First-principles data

Within RPBE on r2SCAN geometries, an Ge atom occupying an W site in amorphous W36Si14N50 (mean over sites) (remark: not checked against measurements; a learned potential made the glass; some hops end in hardly any well; only 1 site gave a value; sites were chosen for an easy hop of the host's atom) is found to have a relative activation energy for vacancy hopping vs W (barrier difference less binding) of -0.96 eV.
an Zr atom occupying an W site in amorphous W64B20N16 (mean over sites) was studied in PBEsol on r2SCAN geometries (remark: not checked against measurements; a learned potential made the glass; other atoms move most in some hops; some hops end in hardly any well; some hops differ from the host atom's; sites were chosen for an easy hop of the host's atom), where its relative activation energy for vacancy hopping vs W (barrier difference less binding) equals -1.01 eV.